DFT results

Formula & Symmetry & System & Functional & Remark & Binding energy of an extra bromine atom to the host lattice [eV] \\
\hline
Pd5B & P21/c & interstitial Br & DFT (r2SCAN) & for that concentration alone, with the framework broken & -2.68 \\